Simulation summary

ordered TiSi0.5Ge0.5 [Pmma] by DFT-LDA -> D(E) averaged from about 0.2 eV below to about 0.2 eV above E_F 0.569 states/eV per atom
ClP2S4Sc [P4/mmm] by DFT (PBEsol) -> formation energy per atom -0.56 eV/atom